Simulation summary

Q: What does SCAN give for SrCaPbTiO6 [I-4, tetragonal] (remark: doubtful: it includes the strain energy of another functional's geometry)?
A: The alloy formation enthalpy from the I4/m parent compounds Sr2PbTiO6 and Ca2PbTiO6 is 0.224 meV per atom.